Simulation summary

[r2SCAN] ordered DySe0.5S0.5 (No. 160): bulk modulus = 93 GPa
[r2SCAN] Ba8Sr8Ti15SiO48 (I4mm), (112) surface: surface energy = 1.39 J/m²